Calculated properties

1. YCuS2 (001) surface (Pnma, #62): r2SCAN+rVV10 surface energy 0.73 J/m²
2. Lu2C (10-14) surface (R-3m, #166): RPBE adsorption energy of H by RPBE -0.72 eV
3. Hf16Ta2CdGa4C12Bi4 (P2/m): r2SCAN+rVV10 mean surface energy of the equilibrium shape 0.47 J/m², share of the equilibrium shape on its main form of face 83 %, flatness of the equilibrium shape 9.05, elongation of the equilibrium shape 1, sphericity of the equilibrium shape 0.46
4. ordered In1.5Ga0.5S3 (I4_1/amd, #141): r2SCAN meta-GGA shear modulus 27 GPa, Young's modulus 70 GPa